Calculated properties

| Crystal | Space group | Theory | Average electron effective mass [m₀] |
|---|---|---|---|
| Cd₂Cu₂Sb₄Sr₃ | P3̄m1 | r2SCAN+rVV10 | 0.61 |